DFT results

HSE06 hybrid DFT predicts that interstitial O near the interface of SiO2 on Si3N4 (1.5 Å into the amorphous Si3N4 from interface 2, bonded to 3 Si at charge +2, bonded to 2 Si at charge -2) (remark: one site in one model; a metastable level; the defect moves or rebonds away from this site; its depth differs with its charge; this method missed its lab check) has a (0/-1) charge transition level above the VBM of amorphous Si3N4 of 2.35 eV, a (0/-1) charge transition level below the CBM of amorphous Si3N4 of 2.10 eV, a (0/-1) charge transition level above the VBM of amorphous SiO2 of 4.68 eV, a (0/-1) charge transition level below the CBM of amorphous SiO2 of 2.79 eV, a (-1/-2) charge transition level above the VBM of amorphous Si3N4 of 1.65 eV and a (-1/-2) charge transition level below the CBM of amorphous Si3N4 of 2.80 eV.